r²SCAN run on orthorhombic STO (Imma, #74) finished: mean electronic permittivity = 5.65; vs experimental value: SrTiO3 (Pm-3m): electronic permittivity = 6.2 (square of refractive index)
r²SCAN run on cubic TiMnCoSi (F-43m, #216) finished: mean electronic permittivity = 28.40
r2SCAN+rVV10 and r2SCAN run on hexagonal BaAs (P-62m, #189) finished: mean electronic permittivity = 7.30
r²SCAN run on tetragonal MgHg2CdSe4 (I-42m, #121) finished: mean electronic permittivity = 7.70, mean static permittivity = 15.1, mean polar phonon = 15 meV, mean phonon = 16 meV
r²SCAN run on monoclinic indium niobate (P2/c, #13) finished: mean electronic permittivity = 4.80, mean static permittivity = 19.5, mean polar phonon = 76 meV, mean phonon = 45 meV
r²SCAN run on orthorhombic BaCu2Te2 (Pnma, #62) finished: mean electronic permittivity = 10.50, mean static permittivity = 16.1, mean polar phonon = 16 meV, mean phonon = 13 meV
r2SCAN+rVV10 and r2SCAN run on AgMgGaTe3 (Cm) finished: mean electronic permittivity = 7.93
r²SCAN run on orthorhombic tantalum oxyphosphate (Pnma, #62) finished: mean electronic permittivity = 3.41
r2SCAN+rVV10 and r2SCAN run on orthorhombic LaInTe2 (Amm2, #38) finished: mean electronic permittivity = 19.37
r²SCAN run on tetragonal BiGaO3 (P4mm, #99) finished: mean electronic permittivity = 5.33
r²SCAN run on BiGaWO6 (P-31c) finished: mean electronic permittivity = 5.92
r²SCAN run on tetragonal ammonium dihydrogen phosphate (I-42d, #122) finished: mean electronic permittivity = 2.32
r²SCAN run on W3MoSe8 (P-6m2) finished: mean electronic permittivity = 12.00, mean static permittivity = 12.2, mean polar phonon = 34 meV, mean phonon = 24 meV
r²SCAN run on monoclinic calcium metavanadate (C2/m, #12) finished: mean electronic permittivity = 3.74
r²SCAN run on monoclinic zirconium molybdate (C2/m, #12) finished: mean electronic permittivity = 4.20, mean static permittivity = 16.5, mean polar phonon = 70 meV, mean phonon = 48 meV
r²SCAN run on pyrochlore bismuth stannate finished: mean electronic permittivity = 5.39
r²SCAN run on Y(CO3)F (P-62m) finished: mean electronic permittivity = 3.07
r²SCAN run on trigonal CaZnSnF6 (P312, #149) finished: mean electronic permittivity = 2.68
r²SCAN run on hexagonal BaYZn3GaO7 (P6_3mc, #186) finished: mean electronic permittivity = 3.77
r2SCAN+rVV10 and r2SCAN run on monoclinic ordered Bi2Te2.5S0.5 (Cm, #8) finished: mean electronic permittivity = 22.24
r2SCAN+rVV10 and r2SCAN run on orthorhombic SrCaZnSb2 (Cmc2_1, #36) finished: mean electronic permittivity = 10.75
r²SCAN run on hexagonal tungsten(VI) oxide (P6_3cm, #185) finished: mean electronic permittivity = 4.74; vs experimental value: WO3 (P21/c): electronic permittivity = 5 (300 K)
r²SCAN run on tetragonal Nb2Rh2GaSb (I-42d, #122) finished: mean electronic permittivity = 21.77
r2SCAN+rVV10 and r2SCAN run on monoclinic ordered AuSe0.5S0.5 (Cm, #8) finished: mean electronic permittivity = 12.61
r²SCAN run on MgIn2N2 (R-3m) finished: mean electronic permittivity = 9.01
r²SCAN run on tetragonal CuCd2InS4 (I-42m, #121) finished: mean electronic permittivity = 7.19
r²SCAN run on rhombohedral ordered W0.5Mo0.5O3 (R3m, #160) finished: mean electronic permittivity = 5.17
r²SCAN run on monoclinic CsAuSe3 (C2/c, #15) finished: mean electronic permittivity = 6.70, mean static permittivity = 9.3, mean polar phonon = 9 meV, mean phonon = 13 meV
r2SCAN+rVV10 and r2SCAN run on wurtzite-stannite Ag2HgSnS4 finished: mean electronic permittivity = 8.00
r²SCAN run on mullite-type Bi2Ga4O9 finished: mean electronic permittivity = 4.30
r²SCAN run on beta-quartz-type beryllium fluoride finished: mean electronic permittivity = 1.71
r²SCAN run on tetragonal SrSnTa2O7 (I-4m2, #119) finished: mean electronic permittivity = 5.05